DFT results

cubic PrHg(100)/cubic BaF2(111) interface, lattice match 3; r2SCAN+rVV10; minimum interfacial distance: 2.42 Å; interface dipole Δ: 1.87 eV
hexagonal Ti2AlN(0001)/orthorhombic Ag2SiO3(010) interface; r2SCAN+rVV10; minimum interfacial distance: 2.04 Å; interface dipole Δ: -0.343 eV
rhombohedral NaLuS2(10-14)/tetragonal Cu2ZnSnS4(001) interface; r2SCAN+rVV10; minimum interfacial distance: 2.27 Å
P63/mmc Ti(0001) on Pmn21 Ag3AsS4(010); r2SCAN+rVV10; minimum interfacial distance: 2.30 Å; interface dipole Δ: -0.812 eV
F-43m GaP(110) on Fd-3m MgSc2S4(110); r2SCAN+rVV10; minimum interfacial distance: 2.34 Å
P63/mmc NbSe2(0001) on R-3m Bi2Se3(0001); r2SCAN+rVV10; minimum interfacial distance: 3.47 Å; interface dipole Δ: 0.138 eV
cubic NbO(100)/tetragonal TeO2(101) interface; r2SCAN+rVV10; minimum interfacial distance: 1.91 Å; interface dipole Δ: -1.70 eV
cubic Pt(111)/cubic LaRh2(111) interface; r2SCAN+rVV10; minimum interfacial distance: 2.67 Å